First-principles data

rev-vdW-DF2 run on SiCl3OC(CH3)(CHC(CH3)(O)) adsorbed on Sc/Si-terminated ScSi(010) (axes c < a < b) (remark: a lower, chelated state may have been missed) finished: nearest-neighbour O_ads–Sc_surf distance = 2.05 Å, nearest-neighbour C_ads–Sc_surf distance = 2.45 Å, nearest-neighbour Cl_ads–Sc_surf distance = 2.75 Å, largest C-C bond length inside the adsorbate = 1.52 Å, longest C-O bond length in the adsorbate = 1.50 Å, O–Si bond length in the adsorbate = 1.59 Å